DFT results

HSE run on EuMgAl3 (I-4m2) finished: theoretical VBM–CBM gap = 0.00 eV
GGA-PBEsol run on Ag3In5 (Pmmm) finished: atomic volume = 21.2 Å3/atom